Formula  Space group  System  experimental value  Method  Remark  Result
Ag3CuCl4  I-42m, #121  -  -  DFT-PBEsol  -  calculated E_g^dir 0.437 eV
Sc2InN3  Cmcm, #63  -  -  DFT (LDA)  doubtful: it includes the strain energy of another functional's geometry  heat of formation -1.50 eV atom⁻¹
ordered Ga0.4Al0.6As  Cm, #8  at 2 GPa  -  DFT-PBEsol  -  V/N 22.2 Å³ per atom
L12 NbCo3  Pm-3m, #221  -  NbCo3 (phase not stated): formation enthalpy = -14.1 kcal/mol (298 K)  DFT-HSE06  -  heat of formation 0.31 eV atom⁻¹
rock-salt zinc(II) oxide  -  -0.5% uniaxial strain along [111]  ZnO (rocksalt, Fm-3m): a = 4.275 Å (high-pressure phase, X-ray diffraction); unstrained ZnO (rock salt, Fm-3m): density = 6.91 g/cm³  DFT-r2SCAN  -  unit cell dimension a 4.265 Å; theoretical density 6.970 g/cc; average nearest-neighbor distance 2.132 Å; minimum first-shell distance around O 2.132 Å; d_max from O to its first coordination shell 2.132 Å; mean strain normal to the load axis 0.144 %
MgCd2ZnTe4  Pmm2  -  -  r2SCAN+D3(BJ)  -  heat of formation -0.64 eV atom⁻¹
zinc hexafluorostannate  R-3, #148  -  -  DD-RSH-CAM  -  calculated E_gap 10.75 eV
VSnS2Se2  P-3m1, #164  +2% biaxial strain in the (0001) plane, other dimensions held  -  DFT (LDA)  -  density of states N(E) averaged over approximately E_F ± 0.2 eV 0.412 states/eV per atom; electron spin polarization in an energy window around E_F 76.93 %; maximum spin magnetic moment on a single atom 1.164 Bohr magnetons
Ir2PtZn4  Cmmm, #65  -  -  DFT-HSE06  -  density of states N(E) averaged over approximately E_F ± 0.2 eV 0.289 states/eV per atom
RbLi2InBr4Cl2  P-1, #2  -  -  r2SCAN+D3(BJ)-ATM  -  V/N 30.4 Å³ per atom
fluorite-type PtIn2  -  +2.25% uniaxial strain along [110], other dimensions held  -  DFT-r2SCAN  -  average nearest-neighbor distance 2.784 Å; minimum first-shell distance around In 2.784 Å; d_max from In to its first coordination shell 2.806 Å
SrZrBi2O8  C2/m  -  -  DFT-PBEsol  doubtful: it relaxed to a cell whose proportions differ from the given one's by over 8%  Hill-averaged shear modulus G_H 58.72 GPa; Hill-averaged Young's modulus 153.8 GPa; Poisson's ratio (Voigt–Reuss–Hill average) 0.310; longitudinal wave velocity of the polycrystalline aggregate 5.539 km s⁻¹; polycrystalline transverse sound velocity 2.907 km s⁻¹